Calculated properties

formula; symmetry; functional; remark; result
Ba2Ca2Sb2S; I4/mmm, #139; r2SCAN + spin-orbit coupling; The undoped crystal's own electrons and holes change the coefficient by 10 μV/K or more up to 10¹⁸ per cm³ at 900 K, and the second set's often at heavier doping and lower temperature too. Those values hang on the gap, and on giving electrons and holes the same relaxation time. r2SCAN usually makes a gap too narrow. HSE06 gives these bands a gap of 0.88 eV; ni(300 K) 1e+13 cm⁻³
BaSrBi2O6; P21; r2SCAN + spin-orbit coupling; The undoped crystal's own electrons and holes change the coefficient by 10 μV/K or more up to 10¹⁸ per cm³ at 600 K and up to 10¹⁹ at 900 K, and the second set's often at heavier doping and lower temperature too. Those values, of which some even have their sign reversed, hang on the gap, and on giving electrons and holes the same relaxation time. r2SCAN usually makes a gap too narrow. HSE06 gives these bands a gap of 1.01 eV; ni(300 K) 3.7e+14 cm⁻³
AsSeI; P2_1/c, #14; HSE06 + spin-orbit coupling; -; ni(900 K) 1.2e+15 cm⁻³
Ag3(PF6)F2; C222, #21; r2SCAN + spin-orbit coupling; The holes are so heavy that they may hop rather than move in bands, which the calculation assumes; ni(900 K) 5.4e+15 cm⁻³
Ti2Pt2GaSb; I-42d, #122; HSE06 + spin-orbit coupling; -; ni(600 K) 9e+14 cm⁻³
ZnBeTe2; Pmn21; r2SCAN + spin-orbit coupling; -; ni(900 K) 2e+14 cm⁻³
Sr2CaTe3; P-3m1, #164; HSE06 + spin-orbit coupling; -; ni(900 K) 1.6e+14 cm⁻³
Sr4SbNTe; Cmcm, #63; r2SCAN + spin-orbit coupling; The undoped crystal's own electrons and holes change the coefficient by 10 μV/K or more up to 10¹⁹ per cm³ at 900 K, and the second set's often at heavier doping and lower temperature too. Those values hang on the gap, and on giving electrons and holes the same relaxation time. r2SCAN usually makes a gap too narrow. HSE06 gives these bands a gap of 1.09 eV; ni(300 K) 1.2e+13 cm⁻³
AgCuGa2O4; P-6m2, #187; r2SCAN + spin-orbit coupling; The undoped crystal's own electrons and holes change the coefficient by 10 μV/K or more up to 10¹⁹ per cm³ at 600 K and up to 10²⁰ at 900 K, and the second set's often at heavier doping and lower temperature too. Those values, of which some even have their sign reversed, hang on the gap, and on giving electrons and holes the same relaxation time. r2SCAN usually makes a gap too narrow. HSE06 gives these bands a gap of 1.64 eV; ni(300 K) 7.6e+14 cm⁻³
Na3AuO2; P4_2/mnm, #136; r2SCAN + spin-orbit coupling; The holes are so heavy that they may hop rather than move in bands, which the calculation assumes; ni(900 K) 3.1e+15 cm⁻³
BaSrMgP2; Cmc2_1, #36; r2SCAN + spin-orbit coupling; -; ni(600 K) 1.4e+14 cm⁻³
α-Al4SiC4; -; HSE06 + spin-orbit coupling; -; ni(900 K) 1.1e+15 cm⁻³